rev-vdW-DF2//r2SCAN+rVV10 gives the etch step (*Ge)GeH3 + H(g) → *Ge• + GeH4(g) (H• breaking the last Ge-Ge back bond; once the site has reacted with 2 H2) on (100) germanium with a 2×1 dimer reconstruction and every dimer atom singly H-terminated (1.28 nm² cell) (remark: r2SCAN+rVV10 missed its lab check on barriers; no saddle was found; semilocal DFT tends to lower or remove radicals' barriers) an overall barrier (largest rise from any state to a later one, desorption included) of 0.27 eV.
PBEsol on rescaled r2SCAN geometries gives a free-standing (112) slab, 1.13 nm thick, of NbAs (No. 109) (10 atomic layers, unlike faces with the top one Nb-terminated, 300 K, current along [11-1]) (remark: not checked against measurements; functionals differ widely on its moments) a ballistic conductance per width (Fermi level shifted by -0.2 eV) of 2.66 G₀/nm, a ballistic conductance per width (Fermi level shifted by -0.1 eV) of 3.73 G₀/nm, a ballistic conductance per width (Fermi level shifted by +0.1 eV) of 3.11 G₀/nm and a ballistic conductance per width (Fermi level shifted by +0.2 eV) of 3.82 G₀/nm.
r²SCAN gives molecular O2 trapped interstitially in an amorphous In/Ga/Zn oxide, In:Ga:Zn = 1:4:1 (charge -1, as a superoxide ion, with O bonded to Zn at 2.16 Å, and O bonded to Zn at 2.14 Å, In at 2.46 Å) (remark: a learned potential made the glass) a O-O bond length of 1.323 Å, a highest harmonic wavenumber of the defect's atoms, with the host held of 1185 cm-1 and a mean Bader charge of that O of -0.39 e.
r²SCAN gives a Zn atom (bonded to 3 O; to 4 O without the defect; 3.90 Å from the defect) at an O vacancy holding two H (charge 0; as two H on metals; the missing O was bonded to 2 Ga and 1 Zn; nearest metals Ga at 1.7 Å, Zn at 1.9 Å, Ga at 2.9 Å, Zn at 3.4 Å and Zn at 3.6 Å) in amorphous Ga-Zn oxide (Ga:Zn = 1:5) (remark: not checked against measurements; a learned potential made the glass; includes a lasting rearrangement of the glass; with the core hole its sign may differ) an initial-state Zn 1s binding-energy shift (relative to its element's mean in the defect-free film) of 1.18 eV and an initial-state Zn 1s binding-energy shift (relative to the same atom without the defect) of 0.38 eV.